DFT results

r2SCAN gives interstitial carbon at the 48.9° (1 -4 0)/(-10 -2 7) asymmetric Σ51 grain boundary in bcc Mo (123 sites prescreened with a machine-learned potential, this one at rank 77 from the most stable, 0.81 solute atoms per square nanometre) (remark: not checked against measurements) an energy change on moving the solute from its most stable site in bulk Mo to this site (negative if bound) of -0.77 eV.